CdGa4As4S (R3m, no. 160), mobile holes (h⁺) by r2SCAN+SOC (remark: The undoped crystal's own electrons and holes change the coefficient by 10 μV/K or more up to 10¹⁸ per cm³ at 900 K, and the second set's often at heavier doping and lower temperature too. Those values hang on the gap, and on giving electrons and holes the same relaxation time. r2SCAN usually makes a gap too narrow. HSE06 gives these bands a gap of 1.17 eV) -> S (300 K, doping 1e+21 cm⁻³) 36 uV/K